{"compound": "4H-SiC", "system": "complex formed by a germanium substitutional on silicon and an oxygen substitutional on carbon, 4H polytype, charge +1, spin 1/2, on the hexagonal site of C and the quasi-cubic site of Si, about Cs symmetry, nucleus: Si with 4 C at 1.87 to 1.89 Å, 2.96 Å from the atom with the most spin, mean of 2 alike", "method": "r2SCAN on HSE06 geometries", "remark": "the isotropic part lacks core polarization", "Si-29 contact hyperfine constant [MHz]": -34.5, "axial component b of the ²⁹Si hyperfine tensor (A∥ = a + 2b) [MHz]": -1.99}
{"compound": "diamond cubic Si", "space_group": "Fd3̄m, #227", "system": "complex formed by substitutional sulfur and substitutional tin, charge +1, spin 1/2, about C3v symmetry, nucleus: Si with 4 Si at 2.36 Å, 5.86 Å from the atom with the most spin, mean of 6 alike", "method": "PBEsol on HSE06 geometries", "remark": "probably depends on the cell's size; the isotropic part lacks core polarization", "Si-29 contact hyperfine constant [MHz]": -16.4, "axial component b of the ²⁹Si hyperfine tensor (A∥ = a + 2b) [MHz]": -0.41}